First-principles data

At the B2GP-PLYP-D3(BJ)//ωB97X-D3(BJ) level, the NF⁺ + NF + 2e⁻ channel in electron ionization of gaseous N₂F₂ (parent molecule: difluorodiazene) (remark: this method's mean absolute error is over its lab check's limit) shows a thermochemical threshold energy at 0 K of 16.03 eV.
At the transition-state theory on rev-vdW-DF2//r2SCAN+rVV10 level, the reaction O-H* + Ru(chd)(CO)3 → O-Ru(CO)3(chd·H)* (Ru(chd)(CO)3 = tricarbonyl(1,3-cyclohexadiene)ruthenium) on Cu₂O(100) with a bridging OH density of 5.6 nm⁻², as a model of the native oxide on Cu (10 Pa gas pressure, 1.43 nm² cell) (remark: this method missed its lab check on sticking probabilities; a lower path may exist; the product can fall back, so it assumes a further step that takes 1 s; with estimated vibrations) shows a log10 of the net rate per site in s⁻¹, ignoring competing reactions (150 °C) of -16.9, a log10 of the net rate per site in s⁻¹, ignoring competing reactions (250 °C) of -16.5, a log10 of the net rate per site in s⁻¹, ignoring competing reactions (350 °C) of -16.2 and a log10 of the net rate per site in s⁻¹, ignoring competing reactions (450 °C) of -16.0.
At the PBE0-D3(BJ) on r2SCAN+rVV10 geometries level, one H2O molecule in densified non-crystalline SiO₂ (bottleneck geometry for a single cell: centre to nearest atom of the empty glass 2.13 Å, ring composition 6 Si and 6 O, shortest guest–glass separation H···O 1.92 Å) (remark: not checked against measurements; the glass is a bond-switching model) shows a barrier to permeation (highest point of the easiest path through the glass, relative to the free gas) of 1.25 eV and a barrier to diffusion (highest point of the easiest path through the glass, relative to the lowest site) of 1.49 eV.
According to r2SCAN+rVV10, a single Rh atom on free-standing 1L 1H-MoS₂ with one S vacancy in the upper face at ε = +4% (biaxial tension) (remark: this method missed its lab check) has a binding energy (at its deepest site, against the free atom, positive if bound) of 5.08 eV, an energy relative to the free atom (at the transition state for passing through) of -2.49 eV, an energy relative to bulk Rh (at its deepest site) of 0.71 eV, an energy relative to bulk Rh (at the transition state for passing through) of 3.30 eV, an energy relative to an adatom on the pristine sheet (at its deepest site) of -1.86 eV and an energy relative to an adatom on the pristine sheet (at the transition state for passing through) of 0.73 eV.
At the r2SCAN-D4/SMD//B3LYP-D4 level, the aqueous-phase reaction in which H₂O₂ oxidizes the Si-H bond of a Si(GeH₃)(OH)₂-H cluster used to model SiGe (microsolvated by 3 additional H2O, c(etchant) = 1 mol/L, oxidation in multiple steps) (remark: this method missed its lab check) shows a Gibbs energy of the reactant complex relative to the separated reactants (25 °C) of 14.7 kJ/mol, a Gibbs energy of the intermediate relative to the separated reactants (adduct, 25 °C) of 62.1 kJ/mol, a Gibbs energy of the second transition state relative to the separated reactants (H-O forms, Si-H breaks, O-O breaks and H transfer, 25 °C) of 62.7 kJ/mol and a Gibbs energy of the product complex relative to the separated reactants (25 °C) of -441.1 kJ/mol.
At the PBEsol level, the band of the rock of NH2 bonded to Al (mixed with the Al-N stretch of NH2 bonded to Al; 6 modes per cell) at the reacting site before the step N-H* + MoO2Cl2 → N-MoO2Cl* + HCl on AlN(10-10) slab with a single H adsorbed on every top-layer N and a single NH₂ on every top-layer Al (A_cell = 0.9 nm²) (remark: not checked against measurements) shows an infrared intensity (per cell, field normal to the surface) of 62 km/mol.
At the harmonic transition-state theory on RPBE//rev-vdW-DF2 level, SiHOC(CH₃)(CHC(CH₃)(O))* → SiH* + acac* on Mo(321) (acac: acetylacetonate) (remark: no saddle, as the path falls straight to the products) shows a log10 of the forward rate constant in s⁻¹ (200 °C) of 12.5, a log10 of the forward rate constant in s⁻¹ (300 °C) of 12.5, a log10 of the forward rate constant in s⁻¹ (400 °C) of 12.6 and a log10 of the backward rate constant in s⁻¹ (300 °C, per site at unit coverages) of 8.4.
At the r²SCAN level, an unsupported 1.13-nm-thick nanosheet with (110) faces, made of MoSi₂ (I4/mmm) (5 atomic planes, ordered array of 5.6 O adatoms per nm² on the upper surface, at 300 K, current flow in the [1-1-1] direction) (remark: not checked against measurements) shows a ballistic conductance per width of 3.64 G₀/nm, a ballistic conductance per cross-sectional area of 0.249 ×10¹⁵ S/m², a ratio to the bulk's ballistic conductance per area of 1.84, a ratio to the bulk's conductivity (at the same constant relaxation time) of 1.05 and a ratio to the clean film's ballistic conductance (along the same crystal direction) of 0.793.
At the HISS level, interstitial O in amorphous In-Ga-Zn oxide (In:Ga:Zn = 2:1:3) (Fermi level at the conduction band minimum, against ½O2) (remark: a learned potential made the glass; not checked against measurements, and a related check on crystals missed) shows a standard deviation over sites of the formation energy (charge 0) of 0.26 eV and a standard deviation over sites of the formation energy (charge -2) of 0.45 eV.
At the harmonic transition-state theory on RPBE//rev-vdW-DF2 level, the reaction cyclo[C(C(CH3)2)CHCHC(CH3)CHCH]* → cyclo[C(C(CH2)(CH3))CHCHC(CH3)CHCH]* + H* on Ru(0001) shows a log10 of the forward rate constant in s⁻¹ (200 °C) of 6.5, a log10 of the forward rate constant in s⁻¹ (300 °C) of 7.7, a log10 of the forward rate constant in s⁻¹ (400 °C) of 8.5 and a log10 of the backward rate constant in s⁻¹ (300 °C, per site at unit coverages) of 4.0.
According to RPBE//rev-vdW-DF2, the reaction Ti(N(CH3)2)3(NH3)(Cp)* → Ti(N(CH3)2)2(NH3)(Cp)* + N(CH3)2* on N/Ti-terminated TiN(100) (remark: only an estimate, as no saddle converged) has an activation barrier from the adsorbed reactant of 1.21 eV.
At the r²SCAN level, an O atom (bonded to 3 Ga; 3.14 Å from the defect) at an O vacancy (charge +2; the missing O was bonded to 4 Ga; nearest metals Ga at 1.9 Å, Ga at 2.1 Å, Ga at 2.4 Å, Ga at 2.6 Å and Ga at 3.1 Å) in Ga₂O₃ in the amorphous state (remark: such values missed their lab check; a learned potential made the glass) shows a quadrupole coupling C_Q of ¹⁷O of 5.36 MHz and a field-gradient asymmetry η of 0.80.
According to r2SCAN ΔSCF on HSE06 geometries, an N atom (bonded to 2 Si at 1.62 to 1.63 Å with an angle of 127°; 0.0 Å from the defect's centre; 5.1 Å into the amorphous Si3N4 from the interface) at an N dangling bond (backed by two Si) (charge -1; 5.1 Å into the amorphous Si3N4 from the interface) in a stack of SiO2 on Si3N4 (model 2) (remark: atoms' shifts narrowly missed their lab check; one small model of the interface) has a core-level N 1s binding-energy shift (relative to the same atom without the defect) of -2.93 eV.
At the harmonic transition-state theory on r2SCAN+rVV10//rev-vdW-DF2 level, the elementary step Al(Me-AMD)Cl* → AlCl* + Me-AMD* over the Al–Sc-terminated (111) surface of Al₃Sc (Me-amd: N,N'-dimethylacetamidinate) (remark: the same calculation in rev-vdW-DF2 missed its lab check on barriers) shows a log10 of the forward rate constant in s⁻¹ (200 °C) of 6.8, a log10 of the forward rate constant in s⁻¹ (300 °C) of 7.5, a log10 of the forward rate constant in s⁻¹ (400 °C) of 8.0 and a log10 of the backward rate constant in s⁻¹ (300 °C, per site at unit coverages) of 10.1.
At the r²SCAN level, Pd₂YSi (Pnma) (DFT structure at the r2SCAN level, a axis longest and c shortest) shows a product ρλ of resistivity and mean free path (constant mean free path, along a) of 31.3 ×10⁻¹⁶ Ω m², a product ρλ of resistivity and mean free path (constant mean free path, along b) of 20.0 ×10⁻¹⁶ Ω m², a product ρλ of resistivity and mean free path (constant mean free path, along c) of 48.4 ×10⁻¹⁶ Ω m² and a product ρλ of resistivity and mean free path (constant mean free path, from the conductivity's mean over directions) of 29.3 ×10⁻¹⁶ Ω m².
At the r²SCAN level, Ta (Im-3m) ((111) biaxial tension, equal in-plane strains, zero out-of-plane normal stress) shows a volume change (at 0.8% biaxial strain) of 0.8 %, a volume change (at 2% biaxial strain) of 1.9 %, a volume change (at 4% biaxial strain) of 3.2 % and a volume change (at 6% biaxial strain) of 5.4 %.
According to r2SCAN+rVV10, a shorted capacitor of polar (Pca21) Hf0.5Zr0.5O2 (111) between Cu(111) electrodes (6 cation planes thick, ordered alloy, fcc Cu strained to fit the film, abrupt single-domain model, polarization counted from cubic fluorite, at the interface that the polarization points away from) (remark: not checked against measurements; the electrode is strained by up to 5.7%) has an areal density of contacts from the film's Zr to the electrode's Cu of 15.5 per nm², a shortest length of contacts from the film's Zr to the electrode's Cu of 3.10 Å and a mean length of contacts from the film's Zr to the electrode's Cu of 3.33 Å.
At the ωB97M(2)//PBE0-D3(BJ) level, the gas-phase reaction Ge(NH2)2(NMe2)2 → Ge(NH2)(NMe2)2 + NH2 (remark: not checked against measurements) shows a bond dissociation enthalpy at 298 K of 369.4 kJ/mol.
According to r²SCAN, an additional H atom in a-MoN (in one cell, at the highest saddle of the easiest endless path, with nearby atoms N 1.39, Mo 1.91, Mo 1.91 Å away) (remark: a learned potential made the glass) has an imaginary vibrational frequency of H in the fixed host (lowest of three modes) of 989 cm⁻¹, a vibrational frequency of H in the fixed host (middle of three modes) of 840 cm⁻¹ and a vibrational frequency of H in the fixed host (highest of three modes) of 1327 cm⁻¹.
At the B2GP-PLYP-D3(BJ)//ωB97X-D3(BJ) level, gaseous Ga(hfac) (name: (hexafluoroacetylacetonato)gallium) (remark: not checked against measurements) shows a vertical ionization energy of 9.82 eV, an adiabatic ionization energy of 9.02 eV, a vertical electron affinity of 1.14 eV, an adiabatic electron affinity of 1.74 eV and an anion vertical detachment energy of 2.22 eV.
According to r2SCAN+rVV10, the reaction H(g) + H* → H2(g) (abstraction by a radical) at a surface P atom on H-terminated InP(001)-(2×2) (one H per dimer, 1.39 nm² cell) has a zero-point correction to the reaction energy (from the separated reactants to the separated products) of 0.04 eV.
At the transition-state theory on rev-vdW-DF2//r2SCAN+rVV10 level, bis(ethylcyclopentadienyl)ruthenium adsorbed on a full inhibitor layer of ethanethiol (bound by EtSH → C2H5S* + ½ H2; 6.1 per nm²), less one molecule per cell, on Cu (111), bare (10 Pa gas pressure, 1.48 nm² cell) (remark: not checked against measurements; with estimated vibrations) shows a log10 of the equilibrium fractional coverage by the intact molecule, ignoring reactions (250 °C) of -8.6.
At the r²SCAN level, a carbon atom occupying an oxygen lattice site (CO) in ordered Hf₀.₅Zr₀.₅O₂ (Pc) (polar orthorhombic phase, Hf and Zr in alternate (001) planes, charge +2, at a 4-fold site of O, C1 symmetry, local vibrational mode: the highest of 2, mainly a stretch of O-C) (remark: its lab check passed, but had no case like this) shows a harmonic wavenumber of 871 cm-1, a harmonic wavenumber (¹³C in place of ¹²C at the defect's C) of 853 cm-1 and a harmonic wavenumber (¹⁸O in place of ¹⁶O at an O 1.47 Å from the defect's C) of 855 cm-1.
At the B2GP-PLYP-D3(BJ)//ωB97X-D3(BJ) level, the gas-phase dissociation GeMe2(NMe2) → GeMe2 + NMe2 (remark: not checked against measurements; a structure keeps a stray imaginary mode) shows a bond dissociation energy at 0 K of 2.09 eV.